Simulation summary

Task: estimate the r2SCAN meta-GGA result for tetragonal YZr₂Al₂ in P4/mbm, no. 127.
Answer: EFG Vzz (Al) 2.17 ×10²¹ V/m², aluminum electric field gradient (EFG) asymmetry parameter 0.06, abs(CQ) for Al 7.68 MHz and maximum aluminum nuclear quadrupole resonance (NQR) frequency 2.30 MHz

Task: estimate the r2SCAN meta-GGA result for monoclinic Zr₂NiSn in P2₁/m, no. 11.
Answer: EFG Vzz (Ni) -1.50 ×10²¹ V/m², nickel electric field gradient (EFG) asymmetry parameter 0.09, abs(CQ) for Ni 5.87 MHz, maximum nickel nuclear quadrupole resonance (NQR) frequency 2.94 MHz, EFG Vzz (Sn) 7.89 ×10²¹ V/m² and tin electric field gradient (EFG) asymmetry parameter 0.50

Task: estimate the r2SCAN meta-GGA result for monoclinic Sr₂Au₇In₂ in C2/m, no. 12.
Answer: EFG Vzz (Sr) 6.78 ×10²¹ V/m², strontium electric field gradient (EFG) asymmetry parameter 0.25, abs(CQ) for Sr 50.0 MHz, maximum strontium nuclear quadrupole resonance (NQR) frequency 8.29 MHz, EFG Vzz (In) 17.8 ×10²¹ V/m² and indium electric field gradient (EFG) asymmetry parameter 0.15

Q: What does r2SCAN meta-GGA give for orthorhombic CaRuO₃ in Cmcm, no. 63?
A: The EFG Vzz (Ca) is 0.191 ×10²¹ V/m², the calcium electric field gradient (EFG) asymmetry parameter is 0.67, the abs(CQ) for Ca is 0.189 MHz, the maximum calcium nuclear quadrupole resonance (NQR) frequency is 0.039 MHz, the EFG Vzz (Ru) is 12.9 ×10²¹ V/m² and the ruthenium electric field gradient (EFG) asymmetry parameter is 0.05.

Task: estimate the r²SCAN+rVV10 result for monoclinic Rb₃Sc₂TiTe₆ in C2/m, no. 12.
Answer: EFG Vzz (Sc) -0.179 ×10²¹ V/m², scandium electric field gradient (EFG) asymmetry parameter 0.69, abs(CQ) for Sc 0.951 MHz, maximum scandium nuclear quadrupole resonance (NQR) frequency 0.193 MHz, EFG Vzz (Ti) 7.20 ×10²¹ V/m² and titanium electric field gradient (EFG) asymmetry parameter 0.29

Q: What does r²SCAN+rVV10 give for monoclinic Ta₄OTe₉I₄ in C2/c, no. 15?
A: The EFG Vzz (O) is 2.51 ×10²¹ V/m², the oxygen electric field gradient (EFG) asymmetry parameter is 0.09, the abs(CQ) for O is 1.55 MHz and the maximum oxygen nuclear quadrupole resonance (NQR) frequency is 0.464 MHz.

Q: What does r2SCAN meta-GGA give for rhombohedral Gd₆WO₁₂ in R3̄, no. 148?
A: The EFG Vzz (Gd) is -25.4 ×10²¹ V/m², the gadolinium electric field gradient (EFG) asymmetry parameter is 0.40, the abs(CQ) for Gd is 781 MHz, the maximum gadolinium nuclear quadrupole resonance (NQR) frequency is 401 MHz, the EFG Vzz (W) is 15.8 ×10²¹ V/m² and the tungsten electric field gradient (EFG) asymmetry parameter is 0.00.

Q: What does r2SCAN meta-GGA give for triclinic LiEu₄Ti₃O₁₂ in P1̄, no. 2?
A: The EFG Vzz (Li) is 0.08 ×10²¹ V/m², the lithium electric field gradient (EFG) asymmetry parameter is 0.56, the abs(CQ) for Li is 0.078 MHz and the maximum lithium nuclear quadrupole resonance (NQR) frequency is 0.041 MHz.

Task: estimate the r2SCAN meta-GGA result for RhPd2Cu9 in P4/mmm.
Answer: EFG Vzz (Rh) -2.25 ×10²¹ V/m², rhodium electric field gradient (EFG) asymmetry parameter 0.00, EFG Vzz (Pd) 0.12 ×10²¹ V/m², palladium electric field gradient (EFG) asymmetry parameter 0.00, abs(CQ) for Pd 1.93 MHz and maximum palladium nuclear quadrupole resonance (NQR) frequency 0.580 MHz

Task: estimate the r2SCAN meta-GGA result for Li4CrU3S8 in C2/m.
Answer: EFG Vzz (Cr) -3.09 ×10²¹ V/m², chromium electric field gradient (EFG) asymmetry parameter 0.01, abs(CQ) for Cr 11.2 MHz and maximum chromium nuclear quadrupole resonance (NQR) frequency 5.60 MHz

Task: estimate the r2SCAN meta-GGA result for monoclinic Pd₃AgZn in C2/m, no. 12.
Answer: EFG Vzz (Ag) -1.39 ×10²¹ V/m², silver electric field gradient (EFG) asymmetry parameter 0.10, EFG Vzz (Zn) -1.21 ×10²¹ V/m², zinc electric field gradient (EFG) asymmetry parameter 0.14, abs(CQ) for Zn 3.56 MHz and maximum zinc nuclear quadrupole resonance (NQR) frequency 1.06 MHz

Task: estimate the r2SCAN meta-GGA result for orthorhombic Ca₃RhZn in Pmmn, no. 59.
Answer: EFG Vzz (Rh) 4.77 ×10²¹ V/m², rhodium electric field gradient (EFG) asymmetry parameter 0.44, EFG Vzz (Zn) -4.72 ×10²¹ V/m², zinc electric field gradient (EFG) asymmetry parameter 0.29, abs(CQ) for Zn 13.9 MHz and maximum zinc nuclear quadrupole resonance (NQR) frequency 4.11 MHz